Simulation summary

## Cu3Au-type PdCu<sub>3</sub>, P4/mmm (form 2) before relaxation
DFT-PBE results
D<sub>calc</sub>: 9.564 g/cc
avg. NN distance r<sub>NN</sub>: 2.632 angstrom
a: 3.722 angstrom
shortest interatomic distance involving Pd: 2.632 angstrom
measured: a = 3.722 Å (L1_2)

## Cu2SSe (P3m1)
rev-vdW-DF2 results
D<sub>calc</sub>: 5.368 g/cc
avg. NN distance r<sub>NN</sub>: 2.291 angstrom
a: 3.874 angstrom
lattice constant c: 17.00 angstrom
average Cu-site bond length (first coordination sphere): 2.414 angstrom